First-principles data

[DFT-r2SCAN] Li2PdSb (lithium palladium antimonide) (F-43m, No. 216): abs. cross section per particle volume (small sphere in water, 400–700 nm) = 28 μm²/μm³, abs. cross section per particle volume (small sphere in water, 700–1350 nm) = 7.9 μm²/μm³
[DFT-r2SCAN] intermetallic V8Os (I4/mmm, No. 139): abs. cross section per particle volume (small sphere in water, 400–700 nm) = 9.2 μm²/μm³, abs. cross section per particle volume (small sphere in water, 700–1350 nm) = 5.2 μm²/μm³
[DFT-r2SCAN] intermetallic ScMgAgAl (F-43m, No. 216): abs. cross section per particle volume (small sphere in water, 400–700 nm) = 19 μm²/μm³, abs. cross section per particle volume (small sphere in water, 700–1350 nm) = 6.0 μm²/μm³
[r2SCAN+rVV10] NbNi2TeSe2 (P2_1/m, No. 11): abs. cross section per particle volume (small sphere in water, 400–700 nm) = 12 μm²/μm³, abs. cross section per particle volume (small sphere in water, 700–1350 nm) = 4.4 μm²/μm³
[DFT-r2SCAN] intermetallic Hf3Zn2Ga2 (Immm, No. 71): abs. cross section per particle volume (small sphere in water, 400–700 nm) = 15 μm²/μm³, abs. cross section per particle volume (small sphere in water, 700–1350 nm) = 6.8 μm²/μm³
[DFT-r2SCAN] LaScAg2Sn2 (P3m1): abs. cross section per particle volume (small sphere in water, 400–700 nm) = 16 μm²/μm³, abs. cross section per particle volume (small sphere in water, 700–1350 nm) = 3.8 μm²/μm³
[DFT-r2SCAN] BaMg2Ag2 (I4/mmm): abs. cross section per particle volume (small sphere in water, 400–700 nm) = 28 μm²/μm³, abs. cross section per particle volume (small sphere in water, 700–1350 nm) = 3.5 μm²/μm³
[DFT-r2SCAN] intermetallic Au3In2Sn2 (C2/m, No. 12): abs. cross section per particle volume (small sphere in water, 400–700 nm) = 9.8 μm²/μm³, abs. cross section per particle volume (small sphere in water, 700–1350 nm) = 3.1 μm²/μm³
[DFT-r2SCAN] intermetallic Ca6MgGa5 (Cmmm, No. 65): abs. cross section per particle volume (small sphere in water, 400–700 nm) = 23 μm²/μm³, abs. cross section per particle volume (small sphere in water, 700–1350 nm) = 7.1 μm²/μm³
[DFT-r2SCAN] Sc3GaS2 (scandium gallium sulfide) (Immm, No. 71): abs. cross section per particle volume (small sphere in water, 400–700 nm) = 21 μm²/μm³, abs. cross section per particle volume (small sphere in water, 700–1350 nm) = 6.7 μm²/μm³
[DFT-r2SCAN] HfZrPd2Ag2In2 (P-4m2, No. 115): abs. cross section per particle volume (small sphere in water, 400–700 nm) = 15 μm²/μm³, abs. cross section per particle volume (small sphere in water, 700–1350 nm) = 5.8 μm²/μm³
[DFT-r2SCAN] intermetallic LaMgIn2 (P4/mmm, No. 123): abs. cross section per particle volume (small sphere in water, 400–700 nm) = 21 μm²/μm³, abs. cross section per particle volume (small sphere in water, 700–1350 nm) = 3.2 μm²/μm³